First-principles data

We ran the Boltzmann equation for a metal (on r2SCAN's electron-phonon coupling, with PBEsol's spin-orbit correction) on CaPtGa (Pnma) and found that its conduction-electron mean free path at 300 K calculated with r2SCAN plus any correction for spin-orbit interaction is 4.8 nm, its phonon-limited electrical resistivity at 300 K (r2SCAN, including any spin-orbit correction) is 42.26 micro-ohm cm, its electrical resistivity of a square nanowire 8 nm wide at 300 K (r2SCAN, with any SOC correction) is 37.9 micro-ohm cm, its Drude relaxation time at 300 K (r2SCAN, with any spin-orbit correction) is 8.7 fs, its ρ_max/ρ_min over crystal directions is 3.01 and its e-ph-limited resistivity at 300 K, minimised over current direction is 27.25 micro-ohm cm.